{"formula": "Fe3Co2Ni7", "sg": "Pm, #6", "case": "Ag_Ni center (site 3 of 4), 1 of 14 replaced", "xc": "MS-B86bl", "DOS within ~0.4 eV of EF [states/eV per atom]": 0.592, "spin polarisation near the Fermi level [%]": -46.86, "total spin magnetic moment of the cell [μ_B]": 32.86, "largest on-site spin moment [μ_B]": 2.977}
{"formula": "NiCu3", "sg": "R-3m, #166", "xc": "r²SCAN", "DOS within ~0.4 eV of EF [states/eV per atom]": 0.596}